{"compound": "Co_Ti at the (011) twin boundary in C54 TiSi2", "system": "1.13 nm² of boundary area per solute atom, cell axes in order of increasing length a, b, c", "method": "PBEsol", "remark": "not checked against measurements", "solute binding energy at the most stable site relative to a substitutional site in bulk TiSi2, negative if bound [eV]": 0.04}